Simulation summary

Crystal	Symmetry	Method	Mean Bader basin volume V_Bader of Cs [Å³]	Mean Bader basin volume V_Bader of Np [Å³]	Mean Bader basin volume V_Bader of I [Å³]	Mean Bader basin volume V_Bader of Br [Å³]
Cs2NpI5Br	I4mm	r2SCAN+U	43.6	20.8	53.5	45.0